Simulation summary

Within SevenNet-0 (machine-learned potential), Ag3 Cu4 Rh1 in P2/m, monoclinic is found to have a lowest optical phonon at the zone centre (negative if imaginary) of 46.28 cm⁻¹.

Li3CrO3H3 in R3 was studied in GGA-PBEsol, where its lowest optical phonon at the zone centre (negative if imaginary) equals 146.9 cm⁻¹, its mean electronic relative permittivity equals 4.760 and its long-wavelength refractive index (mean over directions) equals 2.182.

ordered Sr0.5Ca0.5ZrO3 in I-42m, tetragonal was studied in MACE-MPA-0 (machine-learned potential), where its lowest optical phonon at the zone centre (negative if imaginary) equals -134.9 cm⁻¹.

Within PET-OMat-S (machine-learned potential), Ag1 Al1 Y1 in Imm2, orthorhombic is found to have a lowest optical phonon at the zone centre (negative if imaginary) of 64.63 cm⁻¹.

Ru3Ni2Co2 in R-3m was studied in MACE-MPA-0 (machine-learned potential), where its lowest optical phonon at the zone centre (negative if imaginary) equals 68.89 cm⁻¹.

Within rVV10, C2H7ClN4O5 in P21/c, monoclinic (at 4 gigapascals) is found to have a lowest optical phonon at the zone centre (negative if imaginary) of 69.89 cm⁻¹.

C2 Si1 Zr1 in R3m, rhombohedral was studied in r2SCAN+rVV10, where its lowest optical phonon at the zone centre (negative if imaginary) equals -91.99 cm⁻¹.

Within SevenNet-l3i5+D3(BJ) (machine-learned potential), Rb2LaInO4 in P2/m is found to have a lowest optical phonon at the zone centre (negative if imaginary) of 63.77 cm⁻¹.

Within PET-OMat-S (machine-learned potential), B4P3As in P3m1 is found to have a lowest optical phonon at the zone centre (negative if imaginary) of 130.5 cm⁻¹.

Ca1 Cd1 Sr4 in P4/mmm, tetragonal was studied in PET-OMAD-S (machine-learned potential), where its lowest optical phonon at the zone centre (negative if imaginary) equals 38.37 cm⁻¹.

IrPt2Cu3 in Pmmm was studied in HSE12s, where its lowest optical phonon at the zone centre (negative if imaginary) equals 74.96 cm⁻¹.

Within PET-OMAD-S (machine-learned potential), cooperite (platinum(II) sulfide) (ε_biax = -1.5% in the (001) plane) is found to have a lowest optical phonon at the zone centre (negative if imaginary) of 104.3 cm⁻¹.